Simulation summary

[MACE-MPA-0 (machine-learned potential)] Pd [Fm-3m], Pt substituting for Pd, 1 in 27: substitutional energy = -0.07 eV
[DFT-PBEsol] rutile ZnF2 [P42/mnm], Cu substituting for Zn, 1 in 8 (remark: doubtful: it includes the strain energy of another functional's geometry): substitutional energy = 2.74 eV
[rev-vdW-DF2] ordered Cd0.5Hg0.5S0.5Te0.5 [R3m], As replacing Te, 1 of 7 replaced (remark: doubtful: it includes the strain energy of another functional's geometry): substitutional energy = 1.11 eV
[PET-MAD-S 1.6 (machine-learned potential)] In2AlAs3 [I-4m2], Si substituting for Al, 1 in 5: substitutional energy = 1.28 eV
[PET-OMAD-S (machine-learned potential)] SnSi3 [P-6m2], In substituting for Si (next to 4 Si), 1 in 24: substitutional energy = 0.63 eV
[PBE+D3(BJ)] PtSSe3Sn [P3m1], N replacing S, 1 of 4 replaced: substitutional energy = 2.42 eV
[DFT-PBEsol] MoN2Nb [P-6m2], W replacing Mo, 1 of 9 replaced: substitutional energy = 0.22 eV
[DFT-PBEsol] Ga2InP3 [P3m1], Ge replacing Ga (site 1 of 2), 1 of 8 replaced (remark: doubtful): substitutional energy = 1.36 eV
[PET-OMat-S (machine-learned potential)] trinickel tetrasulfide [I41/amd], Co replacing Ni (6-fold site), 1 of 12 replaced: substitutional energy = -0.37 eV
[DFT (LDA)] yttrium niobate [P2/c], W replacing Nb, 1 of 4 replaced (remark: doubtful: it includes the strain energy of another functional's geometry): substitutional energy = 2.62 eV
[PBE+D3(BJ)] GaSeTeTl [P-6m2], As replacing Te, 1 of 8 replaced: substitutional energy = 0.77 eV
[DFT-r2SCAN] HfN3NbTi [C2], P replacing N (site 2 of 3), 1 of 15 replaced: substitutional energy = 3.40 eV